Simulation summary

We ran GGA-PBEsol on LiBr2F in P4/mmm and found that its formation energy is -1.20 eV per atom.

We ran LDA on MnCsP in P4/nmm (spins alternating (001) planes) (remark: doubtful: it includes the strain energy of another functional's geometry) and found that its energy relative to the ferromagnetic start is -1.38 meV per Mn atom.